{"formula": "Hf5C4N", "sg": "C2/m, no. 12", "case": "neutral N_C (site 2 of 2), supercell of 30 atoms", "xc": "DFT (r2SCAN)", "DOS within ~0.4 eV of E_F [states/eV per atom]": 0.165}
{"formula": "CrPd3", "sg": "Fmmm, no. 69", "case": "neutral O_i, supercell of 32 atoms", "xc": "hybrid DFT (HSE06)", "DOS within ~0.4 eV of E_F [states/eV per atom]": 0.593, "DOS spin polarization near E_F [%]": -14.65, "total spin magnetic moment of the cell [μ_B]": 1.646, "max. atomic spin moment m_s [μ_B]": 3.627}
{"formula": "4H hexagonal Ag", "case": "Nb_Ag (site 1 of 2), on 1 of 36 sublattice sites", "xc": "BEEF-vdW", "DOS within ~0.4 eV of E_F [states/eV per atom]": 0.374}
{"formula": "Nb3Au2", "sg": "I4/mmm", "case": "Ru substituting for Au, 1 in 10", "xc": "rev-vdW-DF2", "DOS within ~0.4 eV of E_F [states/eV per atom]": 0.723}
{"formula": "Ti2PtNiAl2", "sg": "P-6m2, no. 187", "case": "neutral Ti_Pt, supercell of 36 atoms", "xc": "TM", "DOS within ~0.4 eV of E_F [states/eV per atom]": 0.788}
{"formula": "Ti2WAl", "sg": "P4/mmm, no. 123", "case": "Ni_Al, on 1 of 8 sublattice sites", "xc": "DFT (r2SCAN)", "DOS within ~0.4 eV of E_F [states/eV per atom]": 0.707}
{"formula": "Ti2S3", "sg": "R-3, no. 148", "case": "Cl_S, on 1 of 18 sublattice sites", "xc": "GFN1-xTB (tight binding)", "DOS within ~0.4 eV of E_F [states/eV per atom]": 2.577}
{"formula": "TaNbAl2", "sg": "P4/mmm, no. 123", "xc": "MS1", "DOS within ~0.4 eV of E_F [states/eV per atom]": 0.469}
{"formula": "NbVMoAl", "sg": "Ama2", "xc": "BEEF-vdW", "DOS within ~0.4 eV of E_F [states/eV per atom]": 1.168, "energy of mixing ΔE_mix (reference states: V2MoAl and Nb2MoAl, both in space group Ama2) [meV atom⁻¹]": 36.63}
{"formula": "Ca6Zn5Ga", "sg": "Cmmm, no. 65", "case": "neutral Vac_Zn (site 1 of 3), supercell of 36 atoms", "xc": "DFT (r2SCAN)", "DOS within ~0.4 eV of E_F [states/eV per atom]": 0.596}
{"formula": "ScRhIn5", "sg": "P4/mmm, no. 123", "case": "Nb_Sc, on 1 of 4 sublattice sites", "xc": "DFT (r2SCAN)", "DOS within ~0.4 eV of E_F [states/eV per atom]": 0.364}
{"formula": "BaBiSb", "sg": "C2/c, no. 15", "xc": "hybrid DFT (HSE06)", "DOS within ~0.4 eV of E_F [states/eV per atom]": 0.437}